* Hg2SnSiP4 [#82], interstitial zinc atom (Zn_i): r2SCAN meta-GGA change in total cell magnetisation on addition of one zinc atom 0.00 Bohr magnetons
* beryllium tin arsenide Be7Sn9As16 [#82]: r2SCANh heat of formation -0.18 eV per atom
* Sb2TeSe2 [#160]: an optimally tuned hybrid (PBE-based) tuned fraction of short-range exact exchange 17.7 %, quadratic spread of the Wannier function used to tune the functional 4.34 Å²
* Zr-Co-Ga compound Zr2Co2Ga [#127]: r2SCAN meta-GGA net magnetization 0.00 μB per atom
* Li2SrTa2O7 [Cmcm]: the study of doping limits (r2SCAN, against HSE06's band edges) CBM energy minus n-type Fermi-level pinning energy -0.80 eV, Fermi-level limit for hole doping, measured upward from the top of the valence band 1.80 eV
* lutetium iodide LuI3 [#194]: HSE06 hybrid DFT calculated minimum vertical gap between the valence and conduction bands 2.83 eV, calculated fundamental gap including spin–orbit effects 2.72 eV [measured: LuI3 (R-3): band gap 4.2 eV]
* PtGe15Te8Se8 [#1]: r2SCANh density 5.91 g cm⁻³, decomposition energy ΔEd (compound minus competing phases) 137 meV per atom
* barium praseodymium tantalum oxide Ba2PrTaO6 [#148]: HSE06 hybrid DFT (remark: 4f levels left out) calculated minimum vertical gap between the valence and conduction bands 5.17 eV, calculated fundamental gap including spin–orbit effects 5.00 eV
* Ca-La-Ga compound CaLaGa [#194]: r2SCAN+rVV10 bulk modulus B0 44 GPa
* Tb-Zn-Ga compound Tb2Zn2Ga3 [#63], (1 7 0) facet: r2SCAN meta-GGA surface energy per unit area 1.24 J m-2
* potassium sodium aluminum antimonide K6Na3AlSb4 [#194]: r2SCAN+rVV10 calculated energy band gap 1.22 eV
* lanthanum beryllium scandium sulfide La3BeScS7 [#173], (10-11) facet: r2SCAN meta-GGA surface energy per unit area 0.70 J m-2
* double perovskite Sr2InTaO6: derived from HSE06, and from the study of self-trapping (r2SCAN, with the carrier's self-interaction removed), with any spin-orbit correction calculated band gap (including any spin-orbit correction) minus the self-trapped hole level depth 4.14 eV
* Mn-Pt compound MnPt2 [#141], (1 1 8) facet: r2SCAN meta-GGA vacuum work function 4.93 eV
* La-Pt-Sn compound La3PtSn [#62], (2 0 1) facet: r2SCAN+rVV10 surface energy per unit area 0.96 J m-2
* aluminum vanadium oxide AlVO3 [#161]: HSE06 hybrid DFT calculated energy band gap 2.97 eV